First-principles data

compound	space group	system	method	result	measured
AlNbMoO7	P2_1/c	no spin	r2SCAN+rVV10	density 5.06 g/cm3; cohesive energy (E_coh) 6.29 eV/atom	-
YRuSiO6	P-31c	-	DFT-r2SCAN	density 5.14 g/cm3; decomposition energy ΔE_d (compound minus competing phases) 37 meV/atom; cohesive energy (E_coh) 6.08 eV/atom	-
VH	I-4m2	-	DFT-r2SCAN	density 5.23 g/cm3; cohesive energy (E_coh) 3.77 eV/atom; electronic DOS g(E_F) 0.131 per eV per atom	VH (phase not stated): density 5.4 g/cm³
WNF	P4/nmm	-	DFT-r2SCAN	density 10.18 g/cm3; decomposition energy ΔE_d (compound minus competing phases) 278 meV/atom; cohesive energy (E_coh) 5.71 eV/atom; electronic DOS g(E_F) 0.27 per eV per atom	-
Y2CoSe2F4	P2/m	-	r2SCAN+rVV10	density 5.48 g/cm3; decomposition energy ΔE_d (compound minus competing phases) 76 meV/atom; cohesive energy (E_coh) 5.60 eV/atom	-
ZrNiCu	Cmcm	no spin	DFT-r2SCAN	density 8.01 g/cm3; cohesive energy (E_coh) 5.04 eV/atom; electronic DOS g(E_F) 0.367 per eV per atom	-
CuFeIn2O5	P-6m2	-	r2SCAN+U+rVV10	density 6.29 g/cm3; decomposition energy ΔE_d (compound minus competing phases) 15 meV/atom	-
Bi2Sb2Po2Te	R-3m	-	DFT-r2SCAN	density 8.08 g/cm3; decomposition energy ΔE_d (compound minus competing phases) 3 meV/atom; cohesive energy (E_coh) 2.46 eV/atom; electronic DOS g(E_F) 0.01 per eV per atom	-
Pt2Au2IrO5	Pm	-	DFT-r2SCAN	density 14.13 g/cm3; decomposition energy ΔE_d (compound minus competing phases) 52 meV/atom; cohesive energy (E_coh) 4.48 eV/atom; electronic DOS g(E_F) 0.25 per eV per atom	-
Co2SnO5	P21/c	no spin	r2SCAN+U+rVV10	density 6.80 g/cm3	-
AuAlWO6	Pc	-	DFT-r2SCAN	density 8.49 g/cm3; decomposition energy ΔE_d (compound minus competing phases) 119 meV/atom; cohesive energy (E_coh) 5.43 eV/atom	-
ordered Rb0.5Li0.5O	Cmme	-	DFT-r2SCAN	density 3.77 g/cm3; cohesive energy (E_coh) 3.32 eV/atom	-
GaRhF6	P2_1/c	-	DFT-r2SCAN	density 5.13 g/cm3; decomposition energy ΔE_d (compound minus competing phases) 4 meV/atom; cohesive energy (E_coh) 4.05 eV/atom	-
LaCuSiTe4	Pnn2	-	r2SCAN+rVV10	density 5.78 g/cm3; decomposition energy ΔE_d (compound minus competing phases) 51 meV/atom; cohesive energy (E_coh) 4.03 eV/atom	-
MgV4O5	I4/m	-	r2SCAN+U	density 5.15 g/cm3; decomposition energy ΔE_d (compound minus competing phases) 10 meV/atom	-
Ti2MoN4	P2/m	-	DFT-r2SCAN	density 5.88 g/cm3; cohesive energy (E_coh) 6.18 eV/atom; electronic DOS g(E_F) 0.17 per eV per atom	-
MgMo2O4	Fd-3m	-	r2SCAN+U	density 5.49 g/cm3; decomposition energy ΔE_d (compound minus competing phases) -4 meV/atom	-
Cu2RuWO6	C2/m	-	DFT-r2SCAN	density 6.43 g/cm3; decomposition energy ΔE_d (compound minus competing phases) 83 meV/atom; cohesive energy (E_coh) 5.26 eV/atom	-
La3ZrS5	Amm2	no spin	r2SCAN+rVV10	density 5.21 g/cm3; cohesive energy (E_coh) 6.12 eV/atom; electronic DOS g(E_F) 0.334 per eV per atom	-
Co3Sn3As4	P2_1/c	-	r2SCAN+rVV10	density 7.82 g/cm3; decomposition energy ΔE_d (compound minus competing phases) 47 meV/atom; cohesive energy (E_coh) 3.90 eV/atom; electronic DOS g(E_F) 0.36 per eV per atom	-
TiSnWO7	C2	-	r2SCAN+rVV10	density 6.74 g/cm3; decomposition energy ΔE_d (compound minus competing phases) 35 meV/atom; cohesive energy (E_coh) 6.17 eV/atom	-
TlAgMoS4	I-4	-	r2SCAN+rVV10	density 5.12 g/cm3; decomposition energy ΔE_d (compound minus competing phases) 99 meV/atom; cohesive energy (E_coh) 3.86 eV/atom	-
Ba3RuNb4O15	P4/mbm	-	DFT-r2SCAN	density 5.93 g/cm3; decomposition energy ΔE_d (compound minus competing phases) 27 meV/atom; cohesive energy (E_coh) 6.38 eV/atom	-
Y2TaTe5	P-1	-	r2SCAN+rVV10	density 6.46 g/cm3; decomposition energy ΔE_d (compound minus competing phases) 64 meV/atom; cohesive energy (E_coh) 4.84 eV/atom; electronic DOS g(E_F) 0.28 per eV per atom	-
CaNiMoO6	P-1	-	r2SCAN+U	density 4.50 g/cm3; electronic DOS g(E_F) 0.067 per eV per atom	-
ZrO2	P2_1/m	no spin	r2SCAN+rVV10	density 5.97 g/cm3; cohesive energy (E_coh) 7.67 eV/atom	ZrO2 (phase not stated): density 6.1 g/cm³ (ceramic, hot isostatically pressed), cohesive energy 7.573 eV per atom (heats of formation)
LiCaNdF6	P3	-	r2SCAN0	density 4.75 g/cm3; decomposition energy ΔE_d (compound minus competing phases) 39 meV/atom	-
ScIn3O6	Pcca	-	DFT-r2SCAN	density 6.29 g/cm3; decomposition energy ΔE_d (compound minus competing phases) 16 meV/atom; cohesive energy (E_coh) 5.16 eV/atom	-
YNiB	Cmce	no spin	DFT-r2SCAN	density 5.78 g/cm3; cohesive energy (E_coh) 5.46 eV/atom; electronic DOS g(E_F) 0.587 per eV per atom	-
rhombohedral Sb2Te3	R-3m	no spin	r2SCAN+rVV10	density 6.33 g/cm3; cohesive energy (E_coh) 2.75 eV/atom	Sb2Te3 (R-3m): density 6.57 g/cm³, cohesive energy 2.53 eV per atom (heats of formation)
HoRh2	Fd-3m	-	DFT-r2SCAN	density 11.87 g/cm3; decomposition energy ΔE_d (compound minus competing phases) -76 meV/atom; electronic DOS g(E_F) 0.48 per eV per atom	-
In2SiSe5	C2221	-	r2SCAN+rVV10	density 4.87 g/cm3; decomposition energy ΔE_d (compound minus competing phases) 20 meV/atom; cohesive energy (E_coh) 3.54 eV/atom	-